First-principles data

PBEsol predicts that the (11-20) face of rhombohedral V$_2$CSi [No. 166] (thickness t = 4.3 Å) has a surface energy per unit area of 2.59 J m⁻².
PBEsol predicts that the (0001) surface of β-Sn3N4 [P63/m] (6.9 Å film) has a surface energy per unit area of 1.38 J m⁻².
LDA gives the (110) face of cubic InBi (indium bismuthide) [No. 216] (thickness t = 9.5 Å) a surface energy per unit area of 0.40 J m⁻².
PBEsol predicts that the (110) face of cubic AlCuCo [No. 216] (thickness t = 3.9 Å) has a surface energy per unit area of 1.43 J m⁻².
PET-OMAD-S (machine-learned potential) predicts that the (10-10) face of trigonal CuAuSb$_2$ [No. 164] (thickness t = 3.7 Å) has a surface energy per unit area of 0.41 J m⁻².
LDA gives the (11-20) surface of HgMgTe2 [R3m] (4.6 Å film) (remark: doubtful: it includes the strain energy of another functional's geometry) a surface energy per unit area of 0.30 J m⁻².
PBEsol+D3(BJ) predicts that the (100) face of orthorhombic ZnCd$_2$S$_2$Se [No. 44] (thickness t = 6.1 Å) (remark: doubtful: it includes the strain energy of another functional's geometry) has a surface energy per unit area of 0.68 J m⁻².
PET-OMAD-S+D3(BJ) (machine-learned potential) gives the (111) surface of K2Te [Fm-3m] (19.0 Å film) a surface energy per unit area of 0.28 J m⁻².
PBEsol gives the (11-20) surface of ZrTi2NbN4 [R3m] (6.1 Å film) a surface energy per unit area of 2.76 J m⁻².
PBE gives the (100) face of monoclinic gallium oxide (thickness t = 17.9 Å) (remark: doubtful: it includes the strain energy of another functional's geometry) a surface energy per unit area of 0.43 J m⁻².
WC predicts that the (010) face of orthorhombic silver indium sulfide (thickness t = 16.3 Å) (remark: doubtful: it includes the strain energy of another functional's geometry) has a surface energy per unit area of 0.38 J m⁻².
r2SCAN predicts that the (110) surface of Li [Fm-3m] (10.7 Å film) has a surface energy per unit area of 0.53 J m⁻².
PBEsol predicts that the (10-10) surface of Ta2NbC3 [P-3m1] (5.4 Å film) has a surface energy per unit area of 3.67 J m⁻².
PET-OMat-S (machine-learned potential) predicts that the (100) surface of Lu2Pd2Pb [P4/mbm] (3.8 Å film) has a surface energy per unit area of 1.10 J m⁻².
PBE+D4 predicts that the (100) surface of InAg3 [I4/mmm] (8.4 Å film) (remark: doubtful: it includes the strain energy of another functional's geometry) has a surface energy per unit area of 1.19 J m⁻².
PBEsol+D3(BJ) predicts that the (001) surface of orthorhombic SrSnO3 [Pnma] (8.7 Å film) (remark: doubtful: it includes the strain energy of another functional's geometry) has a surface energy per unit area of 1.63 J m⁻².
PBE predicts that the (110) surface of MnFePtCo [P4mm] (6.1 Å film) has a surface energy per unit area of 1.85 J m⁻².
optB88-vdW gives the (010) face of TiSi2-type titanium digermanide (thickness t = 10.8 Å) (remark: doubtful: it includes the strain energy of another functional's geometry) a surface energy per unit area of 1.28 J m⁻².
WC predicts that the (0001) face of hexagonal gadolinium oxide (thickness t = 11.9 Å) (remark: doubtful: it includes the strain energy of another functional's geometry) has a surface energy per unit area of 0.92 J m⁻².
PBEsol predicts that the (110) face of tetragonal Al$_2$CoIr [No. 123] (thickness t = 6.2 Å) has a surface energy per unit area of 2.36 J m⁻².
MACE-MPA-0 (machine-learned potential) gives the (100) face of monoclinic Al$_2$NiPt [No. 4] (thickness t = 14.2 Å) a surface energy per unit area of 1.44 J m⁻².
PBEsol gives the (001) surface of Zr3CN2 [Immm] (4.9 Å film) a surface energy per unit area of 2.84 J m⁻².
PBE predicts that the (001) face of orthorhombic Mo$_2$WSi$_6$ [No. 21] (thickness t = 19.9 Å) has a surface energy per unit area of 1.92 J m⁻².
PET-OMAD-S (machine-learned potential) gives the (0001) surface of Li3Al2 [R-3m] (14.0 Å film) a surface energy per unit area of 1.85 J m⁻².
PET-OMAD-S (machine-learned potential) predicts that the (11-20) surface of NaAuSe [P63/mmc] (6.6 Å film) has a surface energy per unit area of 0.30 J m⁻².
PET-MAD-S 1.6+D3(BJ) (machine-learned potential) predicts that the (11-20) surface of In4AlP3Sb2 [R3m] (4.3 Å film) has a surface energy per unit area of 0.60 J m⁻².
PET-OMat-S (machine-learned potential) gives the (001) face of tetragonal ordered Hf$_{0.5}$Zr$_{0.5}$N [No. 141] (thickness t = 9.1 Å) a surface energy per unit area of 1.15 J m⁻².
PBEsol gives the (112̄0) Zn₂AsBr surface [R3m, No. 160] (t_film = 10.1 Å) (remark: doubtful: it includes the strain energy of another functional's geometry) a surface energy per unit area of 0.25 J m⁻².
PBEsol gives the (110) face of fluorite-type cobalt disilicide (thickness t = 9.4 Å) a surface energy per unit area of 2.00 J m⁻².
PBE gives the (11-20) surface of TaRu [R-3m] (8.7 Å film) (remark: doubtful: it includes the strain energy of another functional's geometry) a surface energy per unit area of 2.20 J m⁻².
PBE gives the (11-20) surface of Si3C [P3m1] (5.1 Å film) a surface energy per unit area of 0.90 J m⁻².
PBE+D3 gives the (100) surface of InAl2PAs2 [Imm2] (8.2 Å film) (remark: doubtful: it includes the strain energy of another functional's geometry) a surface energy per unit area of 0.81 J m⁻².